tetragonal MgSb2O4 (P4_2/mbc) was studied in r2SCAN meta-GGA, where its effective mass of conduction electrons within the a–b plane equals 3.6 m₀ and its conduction-band effective mass along c equals 0.42 m₀.
Within r2SCAN meta-GGA, monoclinic PtSrBaO3 (C2/m) is found to have an electron effective mass along b of 0.15 m₀, a me* (5° from a*) of 10 m₀ and a me* at 5° from c of 22 m₀.
Within r²SCAN+U, rhombohedral IrCrF6 (R-3) is found to have an effective mass of conduction electrons within the a–b plane of 3.1 m₀ and a conduction-band effective mass along c of 3.1 m₀.
Within r2SCAN meta-GGA, monoclinic CuLi3F7 (Cm) is found to have an electron effective mass along b of 0.75 m₀ and a conduction-band effective mass along c of 1.8 m₀.